Within r2SCAN-D4/SMD//B3LYP-D4, aqueous-phase Si–O bond scission in the SiO2 cluster model Si(OH)3-OSi(OH)3 by HF in the presence of acetic acid (3 further explicit waters, etchant at 1 mol/L, its parts already together, associative path) (remark: this method missed its lab check) is found to have a Gibbs free energy of the reactant complex relative to the separated reactants at 25 °C of -0.7 kJ/mol, a Gibbs free energy change at 25 °C from the separated reactants to transition state 1 (Si-F bond-forming step) of 38.4 kJ/mol, a G_rel of the 1st intermediate (adduct, T = 25 °C, referenced to separated reactants) of 17.2 kJ/mol, a Gibbs free energy of the second transition state (H transfer) relative to the separated reactants at 25 °C of 23.9 kJ/mol, a ΔG(separated reactants → adduct Int2) at 25 °C of 24.5 kJ/mol and a relative Gibbs energy of TS3 (Si-O scission, 25 °C, separated reactants = 0) of 35.2 kJ/mol.

Within PBEsol ΔSCF on r2SCAN+rVV10 geometries, an F atom (in CHF; bonded to C) of reacted CF2 (split into CHF (with H from the slab, on O) and F (on Hf)) on hydroxylated monoclinic HfO2(-111), with 2.3 terminal OH and 2.3 bridging OH per nm² (coverage 0.76 per nm²) (remark: its lab check passed, but had no case like this; other products may be lower; less sure, as electrons probably drifted into a level that the hole pulls down) is found to have a F 1s core-level binding energy (CLBE, from the surface's pre-adsorption vacuum level, aligned to one measured peak) of 693.52 eV.

Within r2SCAN-D4//ωB97X-D3(BJ), gaseous MnO⁻ (quintet, anion of: manganese monoxide) is found to have a septet electronic energy relative to the quintet of 0.09 eV.

the gas-phase reaction CrO2Et2 → CrO2HEt + C2H4 was studied in PBE0-D3(BJ) (remark: not checked against measurements), where its enthalpy change of the reaction at 298 K equals 135.2 kJ/mol and its entropy of reaction at 298 K and 1 bar equals 145 J/(mol K).